Hg2Nb2O7 (space group Fd-3m) was studied in DFT (r2SCAN), where its bulk modulus equals 168 GPa.

Cu2NiSnO4 (space group P2/m, #10) was studied in r2SCAN+U, where its bulk modulus equals 148 GPa.

MgRu2O6 (space group P42/mnm, #136) was studied in DFT (r2SCAN), where its bulk modulus equals 203 GPa.

Nb2MoO3 (space group P4/mmm) was studied in r2SCAN+U, where its bulk modulus equals 247 GPa.